crystal; system; method; remark; result
non-crystalline In–Ga–Zn oxide with [In]:[Ga]:[Zn] = 1:1:2; O atom (bonded to 1 In, 1 Ga and 1 Zn at 1.82 to 2.25 Å), undefected host, quenched structure no. 5; HSE06 on r²SCAN geometries; "such values missed their lab check; a learned potential made the glass"; oxygen-17 quadrupolar coupling C_Q 5.80 MHz
amorphous InGaZnO4 (cooled at 3 K/ps); O atom (bonded to 2 In and 1 Zn at 2.06 to 2.11 Å), defect-free, quenched sample 1; LAK on r²SCAN geometries; "such values missed their lab check; a learned potential made the glass"; oxygen-17 quadrupolar coupling C_Q 5.31 MHz
non-crystalline In–Ga–Zn oxide with [In]:[Ga]:[Zn] = 5:1:6; O atom (bonded to 3 In and 1 Zn at 1.97 to 2.18 Å), undefected host, quenched structure no. 3; r2SCAN meta-GGA; "such values missed their lab check; a learned potential made the glass; the sign means little, as η is near 1"; "oxygen-17 quadrupolar coupling C_Q 1.45 MHz; asymmetry ηQ of the quadrupole coupling tensor 1"
non-crystalline In–Ga–Zn oxide with [In]:[Ga]:[Zn] = 4:1:1; "O atom (bonded to 3 In; 1.64 Å from the defect) at interstitial H (charge +1; as a hydroxyl; nearest metals Zn at 2.4 Å, In at 2.5 Å, In at 2.6 Å, In at 2.7 Å and In at 2.7 Å)"; LAK on r²SCAN geometries; "such values missed their lab check; a learned potential made the glass; the sign means little, as η is near 1"; oxygen-17 quadrupolar coupling C_Q -1.15 MHz
a-InGaO (In:Ga = 1:1); O atom (bonded to 2 In and 1 Ga at 1.82 to 2.15 Å) (the lower in coupling of 2 such), undefected host, quenched structure no. 1; HSE06 on r²SCAN geometries; "such values missed their lab check; a learned potential made the glass"; oxygen-17 quadrupolar coupling C_Q 5.24 MHz
amorphous In-Zn oxide (In:Zn = 1:2); "O atom (bonded to 2 In and 2 Zn; 3.03 Å from the defect) at an O vacancy (charge 0; the missing O was bonded to 2 In and 2 Zn; nearest metals Zn at 1.7 Å, In at 1.8 Å, In at 2.1 Å, Zn at 2.9 Å and Zn at 3.5 Å)"; HSE06 on r²SCAN geometries; "such values missed their lab check; a learned potential made the glass; it may ionize in a larger cell"; oxygen-17 quadrupolar coupling C_Q 1.65 MHz
non-crystalline In–Ga–Zn oxide with [In]:[Ga]:[Zn] = 3:1:2; "O atom (bonded to 3 In; 2.55 Å from the defect) at an O vacancy (charge +2; the missing O was bonded to 3 In; nearest metals In at 2.1 Å, In at 2.2 Å, In at 2.6 Å, In at 2.7 Å and Zn at 3.6 Å)"; LAK on r²SCAN geometries; "such values missed their lab check; a learned potential made the glass"; oxygen-17 quadrupolar coupling C_Q 5.49 MHz
amorphous In-Ga-Zn oxide (In:Ga:Zn = 4:2:3); "O atom (bonded to 3 In; 2.97 Å from the defect) at interstitial H (charge +1; as a hydroxyl; nearest metals Zn at 2.5 Å, In at 2.6 Å, In at 2.9 Å, In at 3.1 Å and Ga at 3.2 Å)"; LAK on r²SCAN geometries; "such values missed their lab check; a learned potential made the glass"; oxygen-17 quadrupolar coupling C_Q 5.99 MHz